Calculated properties

Zn-on-In substitutional defect near the amorphous HfO2/amorphous In2O3 heterointerface, 3.1 Å deep in a-In2O3, measured from interface 1 by HISS (remark: one site in one model; shallow levels aren't counted; includes a wider rearrangement of the stack) → stable charge with the Fermi level at the VBM of amorphous In2O3 2 e, stable charge with the Fermi level at the CBM of amorphous In2O3 -1 e